formula  symmetry  functional  m*_cond (p = 10²¹ cm⁻³, T = 600 K) [m_e]  CRTA Seebeck coefficient α at a p-type doping level of 10²¹ cm⁻³ and 600 K [μV/K]  n-type PF_best/PF_worst at 600 K and the optimal doping for the best axis  p-type power factor anisotropy at 600 K (best-axis peak over worst-axis value at the same doping)  Fermi surface complexity factor at an electron concentration of 10²¹ cm⁻³ and 600 K  Fermi surface complexity factor at a hole concentration of 10²¹ cm⁻³ and 600 K
tetragonal tungstia  P4/nmm  Boltzmann transport at a constant relaxation time (r2SCAN's bands fitted to HSE06's, with spin-orbit coupling)  1.58  127  1000  23.8  1.6  1.9